Sr2Sb2Te (I4/mmm) was studied in r2SCAN+rVV10, where its width of the photon-energy range with hyperbolic dispersion equals 1.95 eV and its mean interband ε″ (800–2500 nm) equals 5.8.
monoclinic CsPaTe$_{2}$Cl (P2$_{1}$/m, no. 11) was studied in r2SCAN+rVV10, where its magnetization M equals 0.00 μ_B/atom.
Within DFT-r2SCAN, orthorhombic Sc$_{4}$RhAu$_{3}$ (Pmmm, no. 47) is found to have a modulus of rigidity of 39.3 GPa, an elastic modulus (E) of 107 GPa, a Poisson's ratio of 0.36, a ρ$_{calc}$ of 9.70 g/cm³, a bulk modulus (K) of 123 GPa and an elastic anisotropy (universal index) of 0.53.
triclinic C$_{22}$H$_{28}$MgN$_{2}$O$_{10}$ (P$\bar{1}$, no. 2) was studied in r2SCAN+rVV10, where its calculated band-gap energy equals 2.90 eV.